Calculated properties

Within r²SCAN+rVV10, In3SnTe4 [I4/mmm] is found to have an unscreened intraband plasma energy of 4.78 eV, a minimum unscreened plasma energy over polarizations of 4.57 eV, a lowest plasmon frequency of 14.18 eV, a solar absorptivity of the opaque material of 42 %, a luminous transmittance T_lum for a 10 nm thin film of 17 % and a width of the hyperbolic region of 0.00 eV.